With PBE+D3(BJ), we obtain for I substituting for Se (site 1 of 3) in Hf2 S3 Se3 Ti1 (P3m1, #156) (1 out of 12) an a of 3.610 Å, a lattice parameter c of 17.70 Å, a mean dopant-site bond length (CN = 3) of 2.842 Å and a lattice volume change on a per-atom basis of 1.805 %.